| formula | symmetry | system | functional | remark | result | measured |
|---|---|---|---|---|---|---|
| monoclinic AsTeO4Br | P21 | - | r2SCAN+rVV10 | - | volume per atom 16.7 Å³/atom | - |
| Nd2Pd3Sb4 | P21/m | - | r2SCAN+rVV10 | - | E_f -0.91 eV/atom | - |
| trigonal Sr3Y2Sb4 | P-3m1 | - | r2SCAN | - | net magnetization 0.05 μB per atom | - |
| MnCoRhAs | F-43m | - | r2SCAN | - | bulk modulus 179 GPa | - |
| PdCu4 | P42/m | - | r2SCAN | - | net magnetization 0.00 μB per atom | - |
| monoclinic TiVO4 | C2/m | - | r2SCAN+U | - | volume per atom 11.7 Å³/atom | - |
| rhombohedral ScZrS2 | R-3m | - | r2SCAN+rVV10 | - | crystal density 4.73 g/cm^3; energy relative to the most stable decomposition products 151 meV/atom; E_coh 5.97 eV/atom; N(EF) 0.53 per eV per atom | - |
| monoclinic Bi2Sb2TeSe5 | P21/m | (20-1) facet | r2SCAN+rVV10 | - | surface energy per unit area 0.30 J m⁻² | - |
| orthorhombic La4SbO4I | Cmmm | - | DD-r2SCANH with spin-orbit coupling | - | DD-r2SCANH minimum direct gap minus fundamental gap 0.05 eV | - |
| spinel CdGa2O4 | Fd-3m | - | r2SCANh | - | E_f -1.88 eV/atom | formation enthalpy = -324.1 kcal/mol (298 K) |
| tetragonal SrYPd2Bi3 | P-4m2 | - | r2SCAN | - | E_f -0.69 eV/atom | - |
| monoclinic In2RuSbO8 | P2/c | - | r2SCAN | - | shear modulus G 77 GPa; Young's modulus of elasticity 204 GPa | - |
| orthorhombic Nb7O8 | Cmmm | - | r2SCAN | - | E_f -2.33 eV/atom | - |
| trigonal Zn2Nb2Se5 | P3 | - | r2SCAN+rVV10 | the magnetic order is undecided | net magnetization 0.07 μB per atom | - |
| monoclinic Cu3NiO4(O2) | C2/c | - | r2SCAN+U | - | volume per atom 9.8 Å³/atom | - |
| triclinic Ag3HSe2O8 | P-1 | - | r2SCAN | - | shear modulus G 8 GPa; Young's modulus of elasticity 22 GPa | - |